1. Fe₂Co₃Ag₃ (Pmmm, no. 47): EAM (force field) minimum optical phonon frequency ω_min at the Γ point (imaginary modes negative) 99.20 1/cm
2. HfTaNiSi₂ (I4̄m2, no. 119): SevenNet-l3i5 (machine-learned potential) minimum optical phonon frequency ω_min at the Γ point (imaginary modes negative) -68.02 1/cm
3. D019 Ti3In (P63/mmc): GGA-PBEsol (remark: doubtful: differences from other cells or methods may come from unequal k-meshes, smearings or other settings) minimum optical phonon frequency ω_min at the Γ point (imaginary modes negative) 83.99 1/cm
4. BaVSb₂ (I4/mmm, no. 139): PET-OMat-S (machine-learned potential) minimum optical phonon frequency ω_min at the Γ point (imaginary modes negative) -43.82 1/cm
5. ZnSiN2 (P3m1), +2.25% biaxial strain in the (0001) plane, other dimensions held: GGA-PBEsol minimum optical phonon frequency ω_min at the Γ point (imaginary modes negative) 171.8 1/cm
6. Sn2GeSi (Pmm2): LDA minimum optical phonon frequency ω_min at the Γ point (imaginary modes negative) 49.28 1/cm
7. LiScCo₄Se₈ (F4̄3m, no. 216): GGA-PBEsol minimum optical phonon frequency ω_min at the Γ point (imaginary modes negative) 77.43 1/cm
8. ordered AlAs₀.₅Sb₀.₅ (P4̄m2, no. 115): GGA-PBE minimum optical phonon frequency ω_min at the Γ point (imaginary modes negative) 78.99 1/cm
9. AlBN₂ (P6̄m2, no. 187), pressure: 4.5 GPa: PBE+D3(BJ) minimum optical phonon frequency ω_min at the Γ point (imaginary modes negative) -190.4 1/cm
10. MoSe₂, two-dimensional structure: GGA-PBEsol minimum optical phonon frequency ω_min at the Γ point (imaginary modes negative) 155.6 1/cm
11. BaSnHf₂O₆ (P4/mmm, no. 123): MACE-MPA-0 (machine-learned potential) minimum optical phonon frequency ω_min at the Γ point (imaginary modes negative) -130.6 1/cm
12. Ca₃SiSe (Imma, no. 74): GGA-PBEsol minimum optical phonon frequency ω_min at the Γ point (imaginary modes negative) -65.44 1/cm
13. MgGeNBi (P3m1, no. 156): GGA-PBEsol minimum optical phonon frequency ω_min at the Γ point (imaginary modes negative) 83.67 1/cm
14. tetragonal LaC2 (I4/mmm): MACE-MPA-0 (machine-learned potential) minimum optical phonon frequency ω_min at the Γ point (imaginary modes negative) 257.9 1/cm
15. rock-salt InN (Fm3̄m, no. 225), uniaxial [001] strain of +1.5%, laterally clamped: MACE-MPA-0 (machine-learned potential) minimum optical phonon frequency ω_min at the Γ point (imaginary modes negative) 139.3 1/cm
16. WMoSSe3 (Cm): PET-OMat-S+D3(BJ) (machine-learned potential) minimum optical phonon frequency ω_min at the Γ point (imaginary modes negative) 24.00 1/cm
17. HfO₂ (P4₂/nmc, no. 137): r2SCAN+SOC minimum optical phonon frequency ω_min at the Γ point (imaginary modes negative) 57.45 1/cm
18. TiS₂ (P3̄m1, no. 164): LDA minimum optical phonon frequency ω_min at the Γ point (imaginary modes negative) 177.8 1/cm
19. HfZr₂TiSe₈ (P4̄2m, no. 111): MACE-MPA-0 (machine-learned potential) minimum optical phonon frequency ω_min at the Γ point (imaginary modes negative) 50.15 1/cm
20. LiScCoH₅ (P4/nmm, no. 129), (001)-plane biaxial strain: +3%, cell clamped out of plane: PET-OMat-S (machine-learned potential) minimum optical phonon frequency ω_min at the Γ point (imaginary modes negative) 69.29 1/cm
21. Sb₂Te₃, two-dimensional structure, biaxial strain ε∥ = +1.5%: MACE-MPA-0+D3(BJ) (machine-learned potential) minimum optical phonon frequency ω_min at the Γ point (imaginary modes negative) 49.38 1/cm
22. ScBiO₂Se (I4mm, no. 107): GGA-PBEsol minimum optical phonon frequency ω_min at the Γ point (imaginary modes negative) 53.57 1/cm
23. NbMo (Cmmm), +1.5% biaxial strain in the (100) plane: r²SCAN minimum optical phonon frequency ω_min at the Γ point (imaginary modes negative) 192.6 1/cm
24. MgSiN₂ (P3m1, no. 156), under biaxial strain of +1.5% in the (0001) plane: RPBE minimum optical phonon frequency ω_min at the Γ point (imaginary modes negative) 213.9 1/cm